At the LC-ωPBE-D3(BJ)/SMD//B3LYP-D4 level, the aqueous oxidation of the Ge-Si bond of GeHF2-SiH3 (a cluster model of SiGe) by H2O2 (3 further explicit waters, etchant at 1 mol/L, multistep oxidation) (remark: this method missed its lab check; ωB97M-V's barriers for Ge and SiGe are far above those from measured etch rates) shows an overall free-energy barrier ΔG‡ (25 °C, largest climb from the reactants or any earlier minimum) of 109.3 kJ mol⁻¹ and a log₁₀(k_TST/s⁻¹) per bond (25 °C, [etchant] = 1 M) of -6.4.
According to PBE0-D3(BJ)/SMD//B3LYP-D4, the aqueous cleavage of the Si-C bond of Si(OH)2-CH2 in the ring Si(OH)2CH2(SiH2CH2)2 (a cluster model of SiC or SiCO) by HF (3 extra explicit water molecules, etchant 1 M, non-lowest alternative pathway, dissociative route) (remark: this method missed its lab check) has an overall free-energy barrier ΔG‡ (25 °C, largest climb from the reactants or any earlier minimum) of 174.7 kJ mol⁻¹.
At the LC-ωPBE-D3(BJ)/SMD//B3LYP-D4 level, the Si–O bond-breaking step in the wet etching of SiO2 (modeled by the Si(OSiH3)3-OSiH3 cluster) by aqueous HF with HCl (3 extra explicit H2O, [preassociated etchant] = 1 M, associative alternative to the lowest-energy path found) (remark: this method missed its lab check) shows an overall free-energy barrier ΔG‡ (25 °C, largest climb from the reactants or any earlier minimum) of 80.6 kJ mol⁻¹.
At the ωB97M-V/SMD//B3LYP-D4 level, the aqueous oxidation of the Si-P bond of SiH2(OH)-PH2 (a cluster model of phosphorus-doped silicon) by H2O2 with F⁻ (multi-step oxidation pathway, 3 extra explicit waters, 1 mol L⁻¹ pre-associated etchant) (remark: this method missed its lab check) shows an overall free-energy barrier ΔG‡ (25 °C, largest climb from the reactants or any earlier minimum) of 81.3 kJ mol⁻¹ and a log10 of the pseudo-first-order Eyring rate constant per bond in s⁻¹ at 25 °C and 1 mol/L preassociated etchant of -1.5.
According to LC-ωPBE-D3(BJ)/SMD//B3LYP-D4, Si cluster model Si(OH)3-SiH2SiH3 undergoing Si-Si oxidation by aqueous peroxyacetic acid (3 additional explicit water molecules, 1 M etchant, stepwise oxidation) (remark: this method missed its lab check) has an overall free-energy barrier ΔG‡ (25 °C, largest climb from the reactants or any earlier minimum) of 90.0 kJ mol⁻¹ and a log₁₀(k_TST/s⁻¹) per bond (25 °C, [etchant] = 1 M) of -3.0.
According to LC-ωPBE-D3(BJ)/SMD//B3LYP-D4, the aqueous hydrolysis of the silicon model compound SiF3-SiH2SiH3 at the Si-Si bond (extra explicit H2O: 3, medium: pure water, mechanism: associative) (remark: this method missed its lab check) has an overall free-energy barrier ΔG‡ (25 °C, largest climb from the reactants or any earlier minimum) of 100.8 kJ mol⁻¹ and a log₁₀(k_TST/s⁻¹) per bond (pure H₂O, 25 °C) of -4.9.
At the PBE0-D3(BJ)/SMD//B3LYP-D4 level, the wet-chemical oxidation of the Ge-H bond of GeH3-H by H2O2 with added HCl in aqueous solution (3 extra waters included explicitly, relative to the preassociated etchant at 1 M, single-step oxidation path) (remark: this method missed its lab check; B3LYP-D4 and ωB97M-V disagree, so the saddle may be misplaced; ωB97M-V's barriers for Ge and SiGe are far above those from measured etch rates) shows an overall free-energy barrier ΔG‡ (25 °C, largest climb from the reactants or any earlier minimum) of 109.4 kJ mol⁻¹ and a log10 of the pseudo-first-order Eyring rate constant per bond in s⁻¹ at 25 °C and 1 mol/L preassociated etchant of -6.4.
According to PBE0-D3(BJ)/SMD//B3LYP-D4, the aqueous cleavage of the Si-Br bond of Si(SiH3)3-Br (a cluster model of silicon after a halogen's etch) by HF (4 further explicit waters, etchant at 1 mol/L, associative path) (remark: this method missed its lab check; rough, as its top isn't a saddle) has an overall free-energy barrier ΔG‡ (25 °C, largest climb from the reactants or any earlier minimum) of 35.5 kJ mol⁻¹ and a log₁₀(k_TST/s⁻¹) per bond (25 °C, [etchant] = 1 M) of 6.6.
At the ωB97M-V/C-PCM//B3LYP-D4 level, the aqueous cleavage of the Sn-O bond of Sn(OH)3-OZn(OH)(H2O)2 (a cluster model of an oxide of In, Ga, Zn or Sn, such as IGZO or ITO) by oxalic acid (alternative path (not the lowest found) with the incoming ligand adding to the metal first, 3 extra explicit waters, 1 M etchant) (remark: this method missed its lab check; the metal has fewer neighbors than in many solids, so may react far more easily than its film; the metal may hold too few waters; ωB97M-V's barriers on metals are below measured ones; forms with a further bridge, which can be much lower, were left out) shows an overall free-energy barrier ΔG‡ (25 °C, largest climb from the reactants or any earlier minimum) of 49.9 kJ mol⁻¹.
According to LC-ωPBE-D3(BJ)/SMD//B3LYP-D4, SiH2F-SiH3 + HF2⁻ + NH4⁺ (aqueous Si–Si cleavage, Si cluster model) (3 extra explicit H2O, [preassociated etchant] = 1 M, associative alternative to the lowest-energy path found) (remark: this method missed its lab check) has an overall free-energy barrier ΔG‡ (25 °C, largest climb from the reactants or any earlier minimum) of 89.7 kJ mol⁻¹.
According to r2SCAN-D4/SMD//B3LYP-D4, the aqueous cleavage of the Si-O bond of Si(C(CH3)3)(CH3)2-OSiH3 (a cluster model of a silylated oxide or low-k film) by HF with H3O⁺ (reactants plus 3 explicit H2O, preformed etchant complex conc. 1 M, direct non-adduct route) (remark: this method missed its lab check) has an overall free-energy barrier ΔG‡ (25 °C, largest climb from the reactants or any earlier minimum) of 107.7 kJ mol⁻¹ and a log10 of the pseudo-first-order Eyring rate constant per bond in s⁻¹ at 25 °C and 1 mol/L preassociated etchant of -6.1.
At the PBE0-D3(BJ)/SMD//B3LYP-D4 level, the aqueous oxidation of the Si-B bond of Si(OH)3-BH3⁻ (a cluster model of boron-doped silicon) by HO2⁻ (3 further explicit waters, etchant at 1 mol/L, an alternative to the lowest path found, multistep oxidation) (remark: this method missed its lab check; continuum solvation is poor at so high a charge) shows an overall free-energy barrier ΔG‡ (25 °C, largest climb from the reactants or any earlier minimum) of 83.8 kJ mol⁻¹.